Calculated properties

## ThPtIn (space group P-62m)
r2SCAN results
magnetic moment per atom: 0.00 μB per atom

## trigonal AgAlSe2 (space group P3m1), (10-10)-oriented surface
r2SCAN+rVV10 results
remark: may be polar
surface energy: 0.53 J/m²

## trigonal SnNbS2 (space group P3m1)
r2SCAN results
largest atomic magnetic moment: 0.06 Bohr magnetons
magnetization: 0.00 T
Fermi-level spin polarization magnitude: 8 %
E(lowest non-FM order) − E(FM): 1 meV per magnetic atom

## monoclinic Zr3Mo7S18 (space group Cm)
r2SCAN results
formation enthalpy: -1.16 eV/atom

## threefold-coordinated F in 4.6 nm HfO2 on 1.6 nm SiO2 with a −0.2 V dipole
PBEsol results
equivalent SiO₂ thickness: 2.64 nm

## Y2ZnO3S (space group P63mc)
HSE06 results
calculated E_gap: 4.68 eV

## GaN: GaN with 1 C, 1 Mg and 1 H added, and 1 Ga and 2 N removed, structure 84433e
PBEsol results
E − E_initial: -0.36 eV

## cubic LaCoO3 (space group Pm-3m), element: O, temperature: 1200, vacancies: 2
PET-MAD, by classical dynamics results
remark: an upper limit
log10 O self-diffusivity (or upper limit) in MD simulations with a universal machine-learned force field at T = 1200 K and 2% O-site vacancy concentration: -7.94 cm²/s
log₁₀ O-ion conductivity (or upper bound) at 1200 K with 2% O vacancies from MD with a universal interatomic potential: -2.44 S/cm

## cubic Cu2MnIn (space group Fm-3m)
r2SCAN results
density ρ: 8.39 g/cm³
E_coh: 3.41 eV/atom
N(EF): 0.34 per eV per atom
expt.: density = 8.24 g/cm³ (Heusler)

## LiBa2P (space group P63/mmc)
BEEF-vdW results
magnetic moment per atom: 0.13 μB per atom

## tetragonal PrCuGaGe2 (space group I4mm)
r2SCAN results
cell volume per atom: 19.2 Å3/atom

## LaCoGe3 (space group I4mm)
r2SCAN results
density ρ: 7.43 g/cm³
signed distance to the hull of all other phases (positive above): -52 meV atom⁻¹
E_coh: 4.63 eV/atom
N(EF): 0.35 per eV per atom